crystal	space group	case	theory	remark	result
Sb₄P₃Se	Pm, monoclinic	-	HSE06	doubtful: it relaxed to a cell whose proportions differ from the given one's by over 8%	density of states within about 0.4 eV of the Fermi level 0.252 states/eV per atom
(110) VWGeSi₃ surface	P4mm, tetragonal	9.0 Å film	LDA	-	density of states within about 0.2 eV of the Fermi level 0.705 states/eV per atom
TaNbC₂	P31m, trigonal	-	LDA	-	density of states within about 0.4 eV of the Fermi level 0.522 states/eV per atom
TaWMoSe6	Cm	sheet, 1 layer	r2SCAN+D3(BJ)	-	cleavage energy 0.49 J/m2